[hybrid DFT (HSE06)] rhombohedral La₈As₃PSe₄ (No. 166), Hᵢ⁰ defect, calculated in a cell of 32 atoms: DOS near EF (about ±0.4 eV) = 0.308 states/eV per atom